Computed values

Stillinger-Weber (force field) run on Cd4Hg2S4TeSe in P1 finished: bulk modulus K = 58 GPa
DFT-PBEsol run on Mo2Si3C5 in R3m, -1.5% uniaxial strain along [0001], other dimensions held finished: calculated band-gap energy = 0.0 eV